At the PBEsol level, the point defect $\mathrm{Ni_{Pd}}$ (10-fold site) in a sheet of Pd$_{5}$SnSe$_{2}$ (1/20 substitution) shows a substitution energy E$_{sub}$ of 0.2 eV.
At the LDA level, the point defect $\mathrm{O_{S}}$ in 2H-TaS$_{2}$ (1/16 substitution) (remark: doubtful: it includes the strain energy of another functional's geometry) shows a substitution energy E$_{sub}$ of -1.9 eV.
At the r2SCAN level, the point defect $\mathrm{Ti_{Al}}$ (next to 6 Al and 6 Co) in Co$_{2}$Al$_{5}$ (P6$_{3}$/mmc) (1/20 substitution) shows a substitution energy E$_{sub}$ of 0.3 eV.
At the r2SCAN+rVV10 level, the Al_Zn defect in MnO6Ti2Zn (R3, No. 146) (substituted fraction x = 1/4) shows a substitution energy E$_{sub}$ of -2.1 eV.
At the PBEsol level, the point defect $\mathrm{In_{Mg}}$ (site 2 of 3) in Mg$_{7}$Sb (P$\bar{6}$m2) (1/42 substitution) (remark: doubtful) shows a substitution energy E$_{sub}$ of -0.3 eV.
According to GAM, the point defect $\mathrm{Nb_{Hf}}$ (14-fold site) in Hf$_{5}$Fe$_{2}$Au (I4/mcm) (1/20 substitution) (remark: doubtful: it includes the strain energy of another functional's geometry) has a substitution energy E$_{sub}$ of 0.6 eV.
According to HSE06, the point defect $\mathrm{Sb_{Si}}$ in YAu$_{2}$Si$_{2}$ (I4/mmm) (1/10 substitution) (remark: doubtful: it includes the strain energy of another functional's geometry) has a substitution energy E$_{sub}$ of 0.8 eV.
According to vdW-DF-C09, La substituting for Sr in SrSc2O4 (Cmcm) (1 in 6) (remark: doubtful: it includes the strain energy of another functional's geometry) has a substitution energy E$_{sub}$ of -0.1 eV.
At the HSE06 level, Al substituting for Ge (site 3 of 3) in LiCo6Ge6 (P-31m) (1 in 18) shows a substitution energy E$_{sub}$ of 0.0 eV.
At the r2SCAN level, the point defect $\mathrm{B_{O}}$ (site 1 of 2) in BaNi$_{4}$O$_{8}$ (R$\bar{3}$m) (1/16 substitution) (remark: doubtful: a label or description may not fit the structure that was computed) shows a substitution energy E$_{sub}$ of -1.2 eV.
At the r2SCAN level, the point defect $\mathrm{Ge_{C}}$ (site 1 of 3) in B$_{4}$C (Cm) (1/12 substitution) shows a substitution energy E$_{sub}$ of 2.3 eV.
According to r2SCAN+SOC, the point defect $\mathrm{Lu_{Nb}}$ in L12 NbRu$_{3}$ (1/8 substitution) (remark: doubtful) has a substitution energy E$_{sub}$ of 0.9 eV.
At the SOGGA level, the point defect $\mathrm{Sc_{Ti}}$ in Ti$_{3}$Ir$_{2}$In$_{3}$ (P$\bar{6}$2m) (1/9 substitution) (remark: doubtful: it includes the strain energy of another functional's geometry) shows a substitution energy E$_{sub}$ of -0.3 eV.
At the HSE06 level, the point defect $\mathrm{Ga_{Sn}}$ (10-fold site) in Pd$_{2}$AgSn$_{4}$ (R$\bar{3}$m) (1/16 substitution) shows a substitution energy E$_{sub}$ of -0.1 eV.
At the OFR2 level, the point defect $\mathrm{Sn_{Zr}}$ in Zr$_{2}$Ti$_{2}$VN$_{5}$ (R$\bar{3}$m) (1/8 substitution) (remark: doubtful: it includes the strain energy of another functional's geometry) shows a substitution energy E$_{sub}$ of 6.3 eV.
At the HSE06 level, the point defect $\mathrm{Sn_{Sb}}$ in Ga$_{5}$PAs$_{3}$Sb (Cm) (1/5 substitution) (remark: doubtful: it includes the strain energy of another functional's geometry) shows a substitution energy E$_{sub}$ of 1.2 eV.
According to r2SCAN+SOC, Si substituting for C in a sheet of Nb2CSe2 (1 in 9) (remark: doubtful: it includes the strain energy of another functional's geometry) has a substitution energy E$_{sub}$ of 1.8 eV.
At the HSE06 level, the point defect $\mathrm{In_{Al}}$ (next to 6 Al and 6 Cu) in NiCu$_{2}$Al$_{2}$ (R3m) (1/14 substitution) shows a substitution energy E$_{sub}$ of 1.0 eV.
At the r2SCAN level, the point defect $\mathrm{Ir_{Co}}$ (next to 5 Si and 3 V) in VCo$_{2}$Si$_{3}$ (R3m) (1/8 substitution) shows a substitution energy E$_{sub}$ of -0.2 eV.
At the r2SCAN level, the point defect $\mathrm{Cu_{Au}}$ (5-fold site) in La$_{2}$IrAu$_{3}$Ga$_{4}$ (C222) (1/9 substitution) shows a substitution energy E$_{sub}$ of 0.7 eV.
At the PBEsol level, the point defect $\mathrm{P_{Se}}$ (site 3 of 3) in ordered CdSe$_{0.75}$Te$_{0.25}$ (R3m) (1/12 substitution) shows a substitution energy E$_{sub}$ of 1.9 eV.
At the r2SCAN level, the point defect $\mathrm{Sn_{In}}$ (12-fold site) in YbCoIn$_{5}$ (P4/mmm) (1/20 substitution) shows a substitution energy E$_{sub}$ of -0.1 eV.
At the r2SCAN level, P substituting for S in Li2PbSnS2Se2 (C2) (1 in 8) shows a substitution energy E$_{sub}$ of 2.6 eV.
According to HSE06, Cu substituting for Zn in UNi4Zn (F-43m) (1 in 4) has a substitution energy E$_{sub}$ of 0.3 eV.